Relaxed structures from a DFT study of In on P's site near the interface of Al2O3 on In-terminated InP(001)

They can include metastable forms and reference structures, such as a clean host or a free molecule. Learned potentials proposed many of the starting structures, and made any amorphous part.

A periodic cell (Al58H2In57O98P47, charge -1, net moment 1 μB), relaxed in HSE06:
262
Lattice="11.8136 0 0 0 11.8136 0 0.3338 0.4991 31.6408" pbc="T T T"
In 0.395 0.243 0.026
H 4.452 1.785 0.02
O 7.837 10.936 0.119
In 11.288 6.842 0.177
In 5.988 0.312 0.372
In 3.139 3.066 0.568
In 8.902 9.407 0.982
In 2.994 9.261 1.106
In 10.569 4.628 1.537
P 7.521 1.803 1.745
P 4.709 4.756 1.671
P 7.445 7.491 1.782
P 1.591 1.606 1.928
P 1.445 7.543 1.882
P 10.714 10.813 1.962
P 4.715 10.704 2.065
In 6.104 3.284 3.232
In 3.104 6.108 3.206
In 9.021 0.359 3.253
In 0.149 3.14 3.382
In 9.021 6.17 3.361
In 6.075 8.999 3.373
In 0.15 9.162 3.407
In 3.108 0.302 3.455
P 7.577 10.582 4.741
P 4.643 1.815 4.801
P 1.683 4.649 4.784
P 7.518 4.699 4.832
P 4.516 7.585 4.795
P 10.47 7.668 4.848
P 10.448 1.734 4.878
P 1.655 10.59 4.897
In 6.077 0.241 6.209
In 0.171 6.142 6.218
In 0.121 0.247 6.295
In 3.134 3.216 6.288
In 8.983 3.225 6.295
In 6.022 6.15 6.273
In 3.107 9.087 6.305
In 8.995 9.145 6.284
P 1.618 1.742 7.744
P 10.487 4.702 7.739
P 7.499 7.653 7.738
P 4.588 10.601 7.733
P 7.511 1.716 7.753
P 4.57 4.69 7.786
P 1.605 7.619 7.757
P 10.464 10.591 7.784
In 3.08 0.245 9.19
In 8.984 0.254 9.222
In 0.126 3.205 9.2
In 6.039 3.194 9.213
In 3.073 6.15 9.217
In 8.991 6.175 9.179
In 0.115 9.091 9.208
In 6.028 9.116 9.21
P 4.537 1.733 10.68
P 10.466 1.729 10.692
P 1.571 4.702 10.69
P 7.515 4.7 10.667
P 4.556 7.619 10.687
P 10.455 7.623 10.698
P 1.573 10.596 10.67
P 7.501 10.585 10.693
In 6.033 0.273 12.129
In 3.042 3.212 12.116
In 8.988 3.228 12.12
In 3.017 9.072 12.088
In 8.959 9.087 12.141
In 11.912 0.235 12.173
In 11.911 6.149 12.182
In 6.042 6.154 12.159
P 4.506 10.556 13.495
P 1.545 1.79 13.613
P 7.503 1.782 13.588
P 4.528 4.667 13.6
P 10.393 10.565 13.635
P 10.439 4.661 13.66
P 7.536 7.598 13.666
P 1.559 7.654 13.651
In 3.066 0.249 14.915
In 6.015 9.171 14.972
In 8.941 0.295 15.066
In 5.977 3.185 15.077
In 3.036 6.12 15.05
In 11.796 9.038 15.126
In 11.87 3.197 15.177
In 8.986 6.087 15.179
P 4.626 7.593 16.443
P 1.438 10.749 16.372
P 4.652 1.492 16.453
P 7.297 10.773 16.462
P 10.415 1.66 16.649
P 7.453 4.588 16.639
P 1.585 4.707 16.59
P 10.511 7.463 16.742
In 2.974 9.111 17.444
In 8.814 9.111 17.529
In 3.033 2.929 17.65
In 6.323 6.425 17.957
In 0.318 0.434 18.154
In 8.835 2.98 18.154
O 1.485 7.954 18.346
In 6.028 0.348 18.436
In 0.486 6.161 18.449
O 7.289 8.104 18.581
O 1.486 2.027 18.77
O 7.741 1.411 19.124
O 4.398 3.319 19.153
H 9.591 4.032 19.296
O 2.658 10.143 19.293
O 8.589 10.233 19.335
O 4.293 0.676 19.738
O 3.301 5.974 19.669
Al 1.284 9.003 19.726
O 5.601 10.248 19.785
O 0.638 4.579 19.895
Al 7.104 9.291 19.892
Al 4.53 4.821 20
O 6.004 5.823 19.95
O 11.386 9.332 19.964
O 11.495 11.774 20.064
Al 1.07 2.907 20.227
Al 10.06 10.642 20.302
Al 3.945 10.844 20.306
O 11.68 6.927 20.593
Al 4.329 2.228 20.726
Al 7.91 1.419 20.931
O 11.356 2.451 20.994
O 6.195 2.182 21.102
Al 3.007 6.793 21.141
O 2.221 8.326 21.076
O 2.543 2.921 21.211
O 9.473 0.438 21.297
Al 0.366 5.479 21.377
O 7.088 8.222 21.353
Al 6.133 6.704 21.524
Al 10.911 8.315 21.462
O 4.685 4.01 21.585
O 9.514 9.516 21.566
O 8.472 3.052 21.674
Al 11.317 0.771 21.755
O 3.122 10.649 21.966
Al 10.194 3.241 22.114
Al 6.633 3.666 22.109
O 2.029 5.635 22.123
O 4.469 6.875 22.122
O 7.248 11.959 22.1
O 4.219 1.164 22.315
O 10.837 4.878 22.375
O 1.173 0.903 22.519
O 6.845 5.425 22.535
Al 2.996 4.062 22.578
O 9.791 7.362 22.591
Al 8.406 8.549 22.638
O 0.28 9.029 22.633
Al 2.097 9.252 22.603
Al 5.896 1.066 22.776
Al 8.892 11.512 22.977
Al 2.79 12.14 22.96
O 10.789 11.439 23.151
O 10.895 2.325 23.451
O 6.426 2.664 23.549
Al 10.13 6 23.626
O 1.529 3.714 23.719
O 2.826 8.092 23.747
O 8.446 9.969 23.802
Al 0.94 2.036 23.924
O 4.059 4.717 23.888
Al 11.685 10.182 23.935
Al 3.748 6.544 23.955
O 7.543 7.677 23.977
O 8.77 1.108 24.114
Al 7.111 6 24.246
O 1.692 10.293 24.205
O 8.823 5.173 24.444
O 6.094 0.42 24.528
O 2.712 1.211 24.511
O 11.592 6.339 24.58
Al 7.27 1.722 24.755
Al 1.071 5.097 24.806
O 5.245 6.844 24.83
Al 10.198 1.691 25.114
Al 2.28 8.921 25.217
Al 8.075 8.936 25.238
O 2.489 5.994 25.314
O 10.856 9.517 25.328
O 11.987 1.462 25.391
Al 4.943 4.489 25.404
O 6.672 4.738 25.413
O 6.251 9.539 25.52
O 9.325 7.564 25.772
Al 8.427 4.133 25.928
Al 11.227 7.729 25.874
Al 3.612 1.333 26.034
O 10.148 3.363 26.049
Al 5.299 8.157 26.033
Al 6.025 11.224 25.98
O 7.776 2.481 26.192
O 4.474 2.924 26.166
O 3.61 8.709 26.334
O 9.662 0.477 26.445
O 0.99 4.28 26.383
O 1.11 8.303 26.35
O 4.507 11.758 26.662
O 8.451 9.754 26.808
Al 10.152 10.521 26.782
Al 0.65 0.943 26.956
Al 2.507 5.184 27.038
O 4.369 5.299 26.967
O 12.013 11.119 27.069
O 10.964 6.451 27.205
O 6.428 7.473 27.25
O 2.318 1.318 27.286
Al 11.422 3.608 27.292
Al 9.199 6.638 27.268
O 6.876 12.056 27.339
O 8.475 5.06 27.47
Al 8.357 1.278 27.583
Al 2.518 8.078 27.73
Al 4.607 3.565 27.933
O 11.494 1.98 28.024
O 1.807 6.464 28.061
Al 7.512 8.931 28.19
O 10.689 9.453 28.244
Al 5.437 6.312 28.275
O 2.87 3.923 28.36
O 4.061 7.527 28.53
Al 5.397 11.943 28.505
O 4.696 1.945 28.624
Al 11.98 6.188 28.597
O 8.712 7.553 28.627
O 5.9 9.744 28.576
Al 0.355 10.291 28.594
O 8.356 2.655 28.735
O 5.953 4.576 28.654
O 1.891 9.424 28.84
Al 3.041 1.389 28.923
Al 7.7 4.223 28.921
O 11.946 4.425 28.872
O 9.206 12.12 28.974
O 3.702 11.603 29.245
Al 10.726 1.085 29.393
Al 5.071 8.546 29.576
Al 9.874 8.559 29.566
Al 1.66 3.77 29.693
O 11.325 7.255 29.749
O 8.326 9.636 29.653
O 11.934 11.615 29.72
O 6.045 7.096 29.923
Al 2.866 10.335 30.044
Al 8.033 11.303 30.024
O 6.428 12.069 29.985
O 1.913 2.041 30.073
O 8.003 4.779 30.587
O 4.043 9.249 30.771
O 10.79 1.921 30.911
O 2.155 4.636 31.078
O 10.378 8.928 31.235
O 2.094 10.919 31.487
In 9.467 3.419 31.634
In 6.838 6.212 31.625

A periodic cell (Al58H2In57O98P47, charge -1, net moment 1 μB), relaxed in HSE06:
262
Lattice="11.8136 0 0 0 11.8136 0 0.3338 0.4991 31.6408" pbc="T T T"
In 0.356 0.193 0.069
O 7.846 10.944 0.121
In 11.25 6.943 0.188
In 6.027 0.33 0.382
In 3.07 2.967 0.644
In 11.364 4.355 0.919
In 8.873 9.405 1.002
In 3.027 9.294 1.121
P 4.647 4.737 1.638
P 7.556 1.86 1.727
P 7.494 7.424 1.775
P 1.483 7.582 1.894
P 1.571 1.506 2.01
P 10.704 10.779 1.992
P 4.781 10.701 2.071
In 9.036 0.384 3.249
In 6.1 3.308 3.22
In 9.234 6.004 3.162
In 3.109 6.121 3.219
In 0.153 3.22 3.355
In 6.13 8.96 3.363
In 0.183 9.157 3.443
In 3.166 0.261 3.489
P 7.608 10.578 4.725
P 4.679 1.815 4.801
P 10.474 1.778 4.844
P 1.713 4.653 4.802
P 7.588 4.717 4.752
P 4.551 7.58 4.792
P 10.49 7.612 4.799
P 1.685 10.585 4.924
In 6.11 0.232 6.204
In 0.192 6.145 6.221
In 6.091 6.14 6.231
In 9.037 9.114 6.242
In 0.142 0.277 6.272
In 3.165 3.215 6.29
In 8.984 3.235 6.271
In 3.138 9.071 6.315
P 1.641 1.748 7.742
P 7.537 1.714 7.743
P 10.499 4.696 7.729
P 7.532 7.652 7.722
P 4.615 10.599 7.731
P 10.489 10.589 7.746
P 4.62 4.695 7.763
P 1.63 7.611 7.762
In 3.1 0.242 9.183
In 9.011 0.242 9.203
In 0.141 3.207 9.194
In 6.064 3.192 9.204
In 3.109 6.138 9.205
In 9.014 6.173 9.172
In 0.135 9.099 9.192
In 6.057 9.109 9.199
P 4.556 1.733 10.672
P 10.482 1.723 10.684
P 1.594 4.701 10.681
P 7.535 4.699 10.663
P 4.579 7.617 10.681
P 10.475 7.628 10.688
P 1.59 10.597 10.665
P 7.524 10.583 10.683
In 6.05 0.27 12.119
In 3.057 3.208 12.111
In 9.004 3.223 12.113
In 3.034 9.068 12.08
In 8.976 9.084 12.136
In 11.927 0.233 12.169
In 6.059 6.15 12.155
In 11.93 6.15 12.171
P 4.519 10.556 13.49
P 1.557 1.788 13.611
P 7.515 1.781 13.585
P 4.54 4.666 13.598
P 1.572 7.654 13.648
P 10.405 10.564 13.633
P 10.453 4.662 13.652
P 7.548 7.598 13.664
In 3.076 0.244 14.912
In 3.045 6.117 15.048
In 6.023 9.168 14.97
In 8.948 0.29 15.063
In 5.986 3.182 15.075
In 11.806 9.036 15.124
In 11.877 3.196 15.172
In 8.997 6.084 15.174
P 4.63 7.592 16.445
P 1.445 10.749 16.373
P 4.655 1.493 16.456
P 7.301 10.773 16.462
P 10.419 1.659 16.648
P 7.461 4.588 16.637
P 1.589 4.707 16.589
P 10.516 7.463 16.742
In 2.975 9.108 17.45
In 8.814 9.108 17.529
In 3.03 2.926 17.651
In 6.325 6.42 17.96
In 0.318 0.433 18.155
In 8.835 2.976 18.154
In 6.022 0.349 18.438
In 0.488 6.159 18.449
O 1.483 7.954 18.351
O 7.288 8.101 18.582
O 1.482 2.028 18.776
O 7.731 1.413 19.128
O 4.385 3.321 19.163
H 9.587 4.021 19.304
O 2.651 10.143 19.298
O 8.583 10.232 19.335
O 4.286 0.677 19.747
O 3.286 5.974 19.678
Al 1.277 9.003 19.729
O 5.594 10.248 19.784
O 0.627 4.581 19.9
Al 7.097 9.29 19.889
Al 4.517 4.823 20.007
O 5.991 5.825 19.955
O 11.379 9.333 19.966
O 11.487 11.775 20.066
Al 1.062 2.909 20.231
Al 10.052 10.642 20.302
Al 3.937 10.845 20.312
O 11.672 6.93 20.6
Al 4.316 2.23 20.733
Al 7.898 1.423 20.934
O 11.348 2.451 21.002
O 6.182 2.187 21.107
Al 2.995 6.795 21.149
O 2.212 8.328 21.082
O 2.529 2.924 21.223
O 9.462 0.44 21.299
Al 0.353 5.481 21.383
O 7.078 8.223 21.351
Al 6.119 6.707 21.529
Al 10.901 8.315 21.466
O 4.671 4.014 21.594
O 9.505 9.515 21.567
O 8.461 3.054 21.679
Al 11.309 0.771 21.755
O 3.114 10.652 21.974
Al 10.183 3.241 22.117
Al 6.62 3.669 22.114
O 2.016 5.637 22.132
O 4.456 6.879 22.132
O 7.236 11.965 22.105
O 4.206 1.169 22.326
O 10.822 4.88 22.378
O 1.161 0.906 22.531
O 6.831 5.428 22.54
Al 2.983 4.066 22.588
O 9.78 7.364 22.6
Al 8.393 8.549 22.638
O 0.27 9.033 22.636
Al 2.087 9.256 22.607
Al 5.884 1.071 22.781
Al 8.88 11.516 22.977
Al 2.779 12.142 22.973
O 10.777 11.444 23.154
O 10.883 2.333 23.46
O 6.416 2.669 23.555
Al 10.115 5.998 23.632
O 1.516 3.721 23.736
O 2.806 8.093 23.756
O 8.429 9.971 23.798
Al 0.927 2.043 23.931
O 4.04 4.722 23.903
Al 11.673 10.186 23.934
Al 3.728 6.547 23.965
O 7.517 7.681 23.975
O 8.761 1.11 24.118
O 1.679 10.299 24.208
Al 7.093 6.001 24.251
O 6.083 0.426 24.534
O 2.699 1.215 24.526
O 8.804 5.177 24.453
O 11.578 6.334 24.589
Al 7.262 1.725 24.757
Al 1.062 5.098 24.83
O 5.22 6.845 24.847
Al 10.186 1.701 25.119
Al 2.259 8.926 25.222
Al 8.05 8.942 25.232
O 2.474 6.001 25.343
O 10.838 9.52 25.322
O 11.976 1.486 25.406
Al 4.914 4.507 25.429
O 6.647 4.745 25.425
O 6.227 9.548 25.519
O 9.301 7.573 25.768
Al 8.403 4.139 25.938
Al 11.204 7.734 25.872
Al 5.274 8.168 26.036
Al 6.011 11.234 25.988
Al 3.596 1.346 26.051
O 10.129 3.372 26.058
O 7.762 2.484 26.194
O 4.432 2.947 26.201
O 3.587 8.72 26.341
O 0.986 4.281 26.414
O 1.087 8.307 26.355
O 9.652 0.488 26.45
O 4.495 11.772 26.673
O 8.428 9.769 26.795
Al 10.133 10.531 26.768
Al 0.642 0.953 26.965
O 4.34 5.305 27.001
O 12.011 11.125 27.048
Al 2.483 5.199 27.08
O 10.936 6.45 27.197
O 2.305 1.338 27.309
Al 11.398 3.612 27.299
Al 9.171 6.647 27.263
O 6.402 7.488 27.254
O 6.866 12.062 27.348
O 8.45 5.07 27.477
Al 8.345 1.289 27.591
Al 2.497 8.084 27.735
O 11.492 1.988 28.043
Al 4.578 3.58 27.975
O 1.77 6.481 28.091
Al 7.488 8.949 28.18
O 10.665 9.47 28.223
Al 5.421 6.325 28.286
O 2.85 3.985 28.473
O 4.038 7.535 28.537
Al 5.389 11.933 28.517
O 4.675 1.952 28.645
Al 11.934 6.209 28.603
O 8.685 7.573 28.613
O 5.874 9.766 28.57
Al 0.345 10.286 28.567
O 8.331 2.666 28.739
O 5.934 4.589 28.677
O 1.875 9.422 28.842
Al 3.033 1.375 28.947
Al 7.683 4.235 28.938
O 11.899 4.438 28.882
O 9.203 12.133 28.978
O 3.692 11.592 29.255
Al 10.737 1.066 29.406
Al 9.85 8.58 29.548
Al 5.053 8.562 29.572
O 8.303 9.652 29.641
Al 1.567 3.729 29.722
O 11.273 7.293 29.733
O 11.95 11.598 29.704
O 6.027 7.114 29.921
Al 8.032 11.316 30.026
O 6.425 12.08 29.995
O 1.914 2.03 30.099
Al 2.841 10.331 30.055
O 7.993 4.803 30.599
O 4.029 9.252 30.775
O 10.807 1.871 30.935
O 10.36 8.991 31.214
O 1.796 4.49 31.275
O 2.086 10.912 31.504
H 4.727 2.302 31.621
In 9.502 3.478 31.635
In 6.81 6.225 31.626

A periodic cell (Al58H2In57O98P47, charge -2), relaxed in HSE06:
262
Lattice="11.8136 0 0 0 11.8136 0 0.3338 0.4991 31.6408" pbc="T T T"
H 4.507 1.783 0.001
In 6.512 5.729 0.006
In 0.385 0.234 0.054
In 9.154 2.968 0.054
O 7.861 10.946 0.121
In 11.299 6.779 0.167
In 6.007 0.326 0.383
In 3.178 3.053 0.576
In 8.893 9.389 0.994
In 2.998 9.275 1.127
In 10.556 4.66 1.613
P 4.719 4.753 1.694
P 7.527 1.8 1.774
P 7.366 7.544 1.788
P 1.651 1.561 1.916
P 1.46 7.55 1.889
P 10.709 10.794 1.974
P 4.723 10.725 2.064
In 3.107 6.118 3.217
In 9.038 0.367 3.271
In 0.22 3.168 3.271
In 6.109 3.28 3.259
In 8.945 6.099 3.257
In 6.053 9.029 3.383
In 0.137 9.133 3.422
In 3.121 0.28 3.471
P 4.634 1.81 4.823
P 10.491 1.78 4.842
P 1.697 4.647 4.794
P 4.51 7.602 4.817
P 10.41 7.635 4.811
P 7.579 10.592 4.757
P 7.477 4.718 4.869
P 1.636 10.588 4.909
In 6.079 0.246 6.216
In 0.143 6.146 6.174
In 0.103 0.269 6.278
In 3.132 3.226 6.298
In 8.989 3.235 6.259
In 5.997 6.157 6.295
In 3.088 9.091 6.313
In 9.005 9.133 6.269
P 10.482 4.706 7.736
P 7.495 7.662 7.748
P 4.58 10.604 7.744
P 1.61 1.744 7.752
P 7.519 1.73 7.752
P 4.554 4.695 7.818
P 1.58 7.612 7.753
P 10.457 10.6 7.781
In 3.073 0.25 9.187
In 8.979 0.258 9.213
In 0.117 3.211 9.191
In 6.043 3.199 9.21
In 3.047 6.156 9.219
In 8.988 6.178 9.17
In 0.106 9.098 9.195
In 6.023 9.12 9.21
P 4.535 1.737 10.684
P 10.459 1.733 10.696
P 1.556 4.704 10.702
P 7.514 4.706 10.675
P 4.544 7.623 10.691
P 10.448 7.629 10.7
P 1.565 10.598 10.674
P 7.496 10.591 10.699
In 6.028 0.278 12.127
In 3.037 3.217 12.11
In 8.985 3.232 12.118
In 3.01 9.076 12.086
In 8.954 9.091 12.136
In 11.905 0.238 12.168
In 6.034 6.159 12.152
In 11.9 6.156 12.182
P 4.5 10.56 13.5
P 1.54 1.793 13.615
P 7.499 1.787 13.593
P 4.523 4.671 13.603
P 10.387 10.568 13.64
P 10.433 4.665 13.668
P 7.53 7.602 13.668
P 1.553 7.658 13.657
In 3.06 0.253 14.914
In 3.03 6.122 15.049
In 6.01 9.174 14.969
In 8.937 0.299 15.065
In 5.972 3.189 15.074
In 11.79 9.042 15.125
In 11.867 3.201 15.175
In 8.977 6.09 15.178
P 4.622 7.595 16.445
P 1.432 10.753 16.375
P 4.648 1.495 16.454
P 7.293 10.775 16.465
P 7.447 4.591 16.642
P 1.58 4.71 16.594
P 10.412 1.664 16.652
P 10.505 7.465 16.745
In 2.969 9.114 17.44
In 8.81 9.114 17.528
In 3.031 2.934 17.649
In 6.318 6.429 17.958
In 0.314 0.438 18.155
In 8.832 2.986 18.153
O 1.486 7.953 18.347
In 6.028 0.353 18.431
In 0.476 6.165 18.448
O 7.288 8.106 18.584
O 1.487 2.028 18.772
O 7.742 1.413 19.123
O 4.398 3.32 19.154
H 9.586 4.037 19.298
O 2.659 10.143 19.293
O 8.591 10.234 19.337
O 4.295 0.675 19.737
O 3.305 5.973 19.669
Al 1.286 9.004 19.726
O 5.601 10.245 19.789
O 0.638 4.579 19.895
Al 7.105 9.293 19.895
Al 4.533 4.82 20.002
O 6.007 5.822 19.952
O 11.389 9.332 19.965
O 11.497 11.774 20.066
Al 1.071 2.907 20.229
Al 10.062 10.643 20.303
Al 3.946 10.844 20.306
O 11.678 6.925 20.592
Al 4.33 2.227 20.726
Al 7.911 1.417 20.93
O 11.356 2.451 20.994
O 6.197 2.182 21.099
Al 3.008 6.792 21.141
O 2.221 8.324 21.076
O 2.545 2.92 21.211
O 9.474 0.438 21.296
Al 0.365 5.478 21.378
O 7.09 8.221 21.353
Al 6.135 6.702 21.527
Al 10.912 8.314 21.462
O 4.686 4.007 21.585
O 9.515 9.514 21.564
O 8.474 3.05 21.673
Al 11.318 0.773 21.759
O 3.123 10.648 21.964
Al 10.195 3.239 22.117
Al 6.634 3.664 22.111
O 2.029 5.633 22.12
O 4.47 6.873 22.12
O 7.248 11.954 22.093
O 4.221 1.159 22.313
O 10.835 4.877 22.374
O 1.175 0.903 22.518
O 6.846 5.423 22.535
Al 2.996 4.061 22.58
O 9.792 7.36 22.587
Al 8.408 8.547 22.639
O 0.281 9.027 22.633
Al 2.098 9.251 22.603
Al 5.897 1.059 22.775
Al 8.894 11.509 22.976
Al 2.79 12.138 22.961
O 10.791 11.433 23.146
O 10.898 2.318 23.449
O 6.427 2.657 23.546
Al 10.127 6 23.629
O 1.527 3.713 23.715
O 2.829 8.092 23.744
O 8.447 9.966 23.8
Al 0.945 2.032 23.93
O 4.063 4.714 23.887
Al 11.687 10.18 23.938
Al 3.75 6.542 23.96
O 7.549 7.673 23.975
O 8.774 1.106 24.106
Al 7.109 5.999 24.249
O 1.695 10.293 24.201
O 8.823 5.17 24.443
O 6.101 0.411 24.519
O 2.711 1.214 24.508
O 11.594 6.34 24.573
Al 7.274 1.714 24.751
Al 1.069 5.096 24.803
O 5.252 6.848 24.822
Al 10.197 1.691 25.121
Al 2.283 8.919 25.216
Al 8.076 8.933 25.24
O 2.488 5.994 25.302
O 10.854 9.515 25.326
O 11.987 1.457 25.393
Al 4.946 4.478 25.404
O 6.673 4.732 25.408
O 6.253 9.534 25.513
O 9.327 7.561 25.771
Al 8.43 4.13 25.933
Al 11.228 7.727 25.876
Al 3.611 1.326 26.037
O 10.154 3.366 26.047
Al 5.302 8.153 26.037
Al 6.024 11.218 25.977
O 7.785 2.476 26.18
O 4.48 2.913 26.159
O 1.109 8.302 26.343
O 3.612 8.705 26.329
O 9.66 0.473 26.44
O 0.991 4.278 26.374
O 4.501 11.743 26.645
O 8.452 9.753 26.805
Al 10.153 10.521 26.789
Al 0.645 0.941 26.965
Al 2.513 5.18 27.031
O 4.372 5.299 26.953
O 12.013 11.114 27.068
O 10.968 6.439 27.196
O 6.435 7.467 27.245
O 2.316 1.306 27.283
Al 11.428 3.611 27.297
Al 9.202 6.636 27.272
O 6.874 12.054 27.33
O 8.475 5.06 27.47
Al 8.356 1.274 27.586
Al 2.524 8.079 27.733
Al 4.611 3.555 27.93
O 11.488 1.981 28.025
O 1.815 6.463 28.047
Al 7.518 8.933 28.196
O 10.687 9.455 28.245
O 2.874 3.912 28.332
Al 5.443 6.312 28.281
O 4.068 7.529 28.524
Al 5.406 11.924 28.515
O 4.696 1.93 28.611
O 5.95 4.571 28.644
Al 11.989 6.188 28.591
O 8.718 7.557 28.625
O 5.9 9.743 28.569
Al 0.353 10.291 28.601
O 8.337 2.656 28.717
O 1.893 9.424 28.836
Al 3.043 1.372 28.923
Al 7.696 4.223 28.934
O 11.966 4.426 28.87
O 9.212 12.127 28.972
O 3.707 11.587 29.239
Al 10.729 1.096 29.413
Al 5.075 8.544 29.581
Al 9.881 8.554 29.576
O 8.332 9.643 29.649
Al 1.688 3.764 29.69
O 11.341 7.272 29.724
O 11.931 11.616 29.721
O 6.05 7.095 29.918
Al 8.048 11.308 30.035
O 6.439 12.062 29.986
O 1.913 2.034 30.056
Al 2.868 10.326 30.053
O 7.989 4.79 30.588
O 4.048 9.245 30.775
O 10.794 1.929 30.929
O 2.253 4.633 31.038
O 10.363 8.887 31.252
O 2.09 10.912 31.485
